Compound	Symmetry	Case	measured	Theory	Remark	Result
Magnéli phase V4O7	-	-	-	RPBE//rev-vdW-DF2	open d shells are described poorly without a U; only collinear orders in a small cell were searched	total magnetic moment per formula unit 6 Bohr magnetons; largest atomic magnetic moment 1.57 Bohr magnetons
zinc-blende BP	F-43m	Ge on B's site, with the pure elements as reservoirs	-	rev-vdW-DF2 with HSE06 band edges	not checked against measurements	defect formation energy at mid-gap 2.86 eV; thermodynamically stable charge state at EF = E_VBM + Eg/2 1 e
surface reaction RhCl3(ads) + H(ads) → RhCl2(ads) + HCl(ads) on the Si-terminated (011) surface of MnP-type RhSi (lattice parameters b < a < c)	-	-	-	optB88-vdW//rev-vdW-DF2	the same calculation in rev-vdW-DF2 missed its lab check; the saddle is only one stage's, and another may be higher; DFT didn't follow the whole path	reaction barrier referenced to the separately adsorbed reactants 0.93 eV
ZnGaInO4	P2/m	interstitial fluorine atom (F_{i}), cation-ordered structure, total magnetic moment 2 μB for q = +1 and 1 μB for q = 0, metastable configuration at q = 0	-	HSE06 + one-dimensional multiphonon theory	the same atoms are lower as another defect; the carrier changes its orbital on the way; from an extrapolated curve; other routes probably dominate; such values missed their lab check badly, and real capture can be far faster	electron capture cross-section σn at room temperature via direct multiphonon emission, defect charge q = +1 before capture 4.7e-18 cm²; electron capture cross-section σn at 150 K via direct multiphonon emission, defect charge q = +1 before capture 9e-19 cm²; electron capture cross-section σn at 450 K via direct multiphonon emission, defect charge q = +1 before capture 1.3e-17 cm²; electron capture coefficient Cn at room temperature by direct multiphonon capture, initial charge state +1 1.1e-10 cm³/s; thermal activation energy of σn near 300 K, electron capture at q = +1 0.07 eV
(Si, Ce) co-doped monoclinic ZrO2 (P21/c) with 6.25% Si and 6.25% Ce on the cation sites	-	fully relaxed, single Zr28Si2Ce2O64 SQS	-	DFT (LDA)	not checked against measurements; the monoclinic phase is strongly distorted	tr(ε∞)/3 5.29
GaN(10-10) clean surface	-	reaction Hf(NMe2)4 → Hf(NMe2)3* + NMe2* (dissociative adsorption), 0.99 nm² surface cell	-	ωB97M-V//r²SCAN+rVV10	not checked against measurements; other bonds change too	reaction energy ΔE, separated reactants → product -4.65 eV
gas-phase negative ion formation via e⁻ + CHF2CF2 → C2F4⁻ + H	-	parent molecule: 1,1,2,2-tetrafluoroethyl radical	-	ωB97M-V//ωB97X-D3(BJ)	not checked against measurements	thermodynamic energy threshold E_thr at 0 K 2.10 eV
Si	-	chlorine-sulfur pair (Cl_{i}–S_{Si}), charge 0, spin 1/2, about Cs symmetry, nucleus: S with 2 Si at 2.18 Å, part of the defect, 3.28 Å from the atom with the most spin	-	DFT-HSE06	-	Voronoi spin population of the atom 0.021 electrons; l = 0 projected spin population in the atom's PAW sphere 0.004 electrons; integrated p spin density inside the atomic PAW sphere 0.005 electrons; Nd↑ − Nd↓ in the atom's PAW sphere 0.001 electrons
slab model of the monoclinic Hf0.5Zr0.5O2 (001) surface (P21/c, free-standing, 6 cation layers)	-	layer-by-layer Hf/Zr alternation, 1 O-to-NH substitution(s) per surface in a 27 Å² cell	-	r²SCAN+rVV10	not checked against measurements; sensitive to the arrangement of H	mean bond distance of NH bridging 2 cations on the side with the higher vacuum level 2.12 Å; average Bader charge of NH bridging 2 cations on the termination with the higher vacuum level -1.17 e; average bond length of 2-fold coordinated O at the surface with the higher vacuum level 2.03 Å; ⟨q_Bader⟩ of O bound to 2 cations at the higher-E_vac surface -1.29 e; average bond length of 3-fold coordinated O at the surface with the higher vacuum level 2.05 Å; ⟨q_Bader⟩ of O bound to 3 cations at the higher-E_vac surface -1.29 e
the aqueous equilibrium [Al(H2O)6]³⁺ + C2H4O7P2⁴⁻ ⇌ [Al(C2H4O7P2)(H2O)4]⁻ + 2 H2O	-	ligand, in any protonation state: 1-hydroxyethane-1,1-diphosphonate	-	r²SCAN-D4/SMD//B3LYP-D4 with 12 explicit outer waters	the same calculation in ωB97M-V/SMD missed its lab check; the method's mean absolute error on like measurements is 1.9 log units	log₁₀ K_bind (25 °C) 21.5
Sr5Ti4O13 (Ruddlesden-Popper)	-	(001) film at +3% biaxial strain, space group Cmc21, the ideal Ruddlesden-Popper cell's axes a ≤ b, single domain at 0 K and fixed strain	-	r²SCAN+rVV10 with PBEsol's Born charges and ε∞	this method missed its lab check; the cell is polar, so this may be a frozen ferroelectric's response	mean static relative permittivity 44.1; static relative permittivity along the film normal 29.9; static dielectric constant along a 51.3; εb(0) 51.3; static permittivity parallel to the c axis 29.9
SiCl3* on tetragonal MoSi2(110) (Mo/Si termination)	-	-	-	optB88-vdW//rev-vdW-DF2	the same calculation in rev-vdW-DF2 missed its lab check	ΔE_form with HCl, SiH4 and H2 gases as the energy reference -4.03 eV
gaseous IrF2	-	name: iridium difluoride	-	ωB97M-V//ωB97X-D3(BJ)	-	ΔE_relax (cation, neutral geometry → cation geometry) -0.07 eV; energy change of the anion on relaxation from the neutral geometry -0.04 eV
Si–N bond cleavage in the silicon nitride cluster model Si(OH)3-NH2 by two HF molecules in aqueous solution	-	associative mechanism, 3 additional explicit waters, preformed etchant complex at 1 mol/L	-	LC-ωPBE-D3(BJ)/SMD//B3LYP-D4	this method missed its lab check; the change with temperature is unreliable; ωB97M-V's Si-N barriers are far below those from measured etch rates	log10(k_Eyring/s⁻¹) per bond at 80 °C with 1 mol/L pre-associated etchant 9.8
amorphous multicomponent oxide with In, Ga and Zn cations in a mole ratio of 1:1:2	-	Ga atom (bonded to 4 O; 2.84 Å from the defect) at interstitial H (charge -1; as a hydroxyl; nearest metals Zn at 2.3 Å, Zn at 2.4 Å, In at 2.5 Å, Ga at 2.6 Å and Ga at 2.8 Å)	-	HSE06 on r²SCAN geometries	such values missed their lab check; a learned potential made the glass; it may ionize in a larger cell; metals trap two of the electrons, and in HSE06 such forms are almost never as stable as charge +1	⁷¹Ga NMR quadrupolar coupling parameter C_Q 16.8 MHz
zinc-blende SiGe	F-43m	interstitial H next to interstitial H, an ordered alloy, charge 0, C2v symmetry, atom: one of the defect's two H, with 1 H as neighbours	-	DFT-r2SCAN	-	highest local vibrational mode (LVM) frequency with only this atom allowed to move 2798 cm⁻¹; Einstein-oscillator wavenumber ν̃_E for one atom vibrating along its second-stiffest axis in an otherwise rigid lattice 517 cm⁻¹; Einstein wavenumber along the softest principal axis (all other atoms fixed) 446 cm⁻¹
m-HfO2 (P21/c) with 12.5 cat.% Si clustered on adjacent cation sites	-	Hf28Si4O64 supercell, zero stress	-	r²SCAN+rVV10	not checked against measurements; the monoclinic phase is strongly distorted	tr(ε∞)/3 4.45
V_O point defect at the 180° DW on (010) in o-Hf0.5Zr0.5O2 (Pca2_1)	-	with the tetragonal pattern reversed and the polar layers in register, which is locally Pbca, cations ordered in planes that alternate along c, at +1% biaxial strain across the polar axis, charge 0, defect at (0.25, 0.75, 0.25) of the non-polar parent's cell, 3-fold O site, one defect per 53 Å² of wall, wall moving with oxygen crossing the cation plane	-	r²SCAN+rVV10	not checked against measurements	Eb (wall step through the defect, easier direction) 0.721 eV; domain-wall step barrier through the defect, harder direction 0.780 eV; overall energy barrier for the domain wall to pass the defect, easier direction 0.820 eV; highest overall energy barrier for domain-wall motion past the defect in the harder direction 0.833 eV; activation energy for motion of an equal area of pristine domain wall 0.780 eV
gaseous PH2Me	-	name: methylphosphine	-	PBE0-D3(BJ)//ωB97X-D3(BJ)	-	vertical IE 9.53 eV
unsupported 9-cation-layer slab model of the (10-10) surface of α-Al2O3 (corundum, R-3c)	-	clean slab, indexed to a 4.8 × 4.8 × 13.0 Å bulk cell	-	r²SCAN+rVV10	not checked against measurements	cation interlayer distance d_1,2, counted from the surface and averaged over the two sides of the slab 1.377 Å; cation interlayer distance d_2,3, counted from the surface and averaged over the two sides of the slab 1.466 Å; cation interlayer distance d_3,4, counted from the surface and averaged over the two sides of the slab 1.333 Å; cation interlayer distance d_4,5, counted from the surface and averaged over the two sides of the slab 1.390 Å
gas-phase dissociative ionization e⁻ + ZrCl3(OSiMe3) → ZrCl2(OSiMe3) + Cl⁺ + 2 e⁻	-	-	-	r²SCAN-D4//ωB97X-D3(BJ)	not checked against measurements	thermodynamic energy threshold E_thr at 0 K 18.08 eV
Al(CH3)3_ads + MoO2Cl2_ads → Al(CH3)3Cl_ads + MoO2Cl_ads over Mo(321)	-	-	-	rev-vdW-DF2	this method puts whole depositions too far uphill	surface reaction energy ΔE, each adsorbate in its own cell 0.66 eV
Rh3Hf	Pm-3m	-	-	r²SCAN + spin-orbit coupling	not checked against measurements	ballistic conductance per unit area across the (001) plane 0.985 ×10¹⁵ S/m²; ballistic conductance per unit area across the (110) plane 0.991 ×10¹⁵ S/m²; ballistic conductance per unit area across the (111) plane 1.02 ×10¹⁵ S/m²; direction-averaged specific Sharvin conductance 1.00 ×10¹⁵ S/m²
TaSi2(10-12)	P6422	outer planes as cut: TaSi/Ta/TaSi/Si at depths of 0.0/0.5/0.9/1.3 Å	TaSi2 (P6222): work function 4.71 eV (298 K)	RPBE//rev-vdW-DF2	not checked against measurements	electron work function 3.8 eV